Simulation summary

- O vacancy with added H near the amorphous SiO₂/amorphous InGaZnO₄ interface, within non-crystalline InGaZnO₄, 0.8 Å from interface no. 1: r²SCAN (remark: one site in one model; a lower structure may be missing; the passivant doesn't stay bonded at the defect; binding against interstitial H probably comes from the glass's unlike sites, not an attraction; includes a wider rearrangement of the stack; not checked against measurements) hydrogen binding energy with respect to interstitial H 4.1 Å into amorphous SiO₂ (positive = bound), Fermi level in the middle of the amorphous InGaZnO₄ band gap 1.16 eV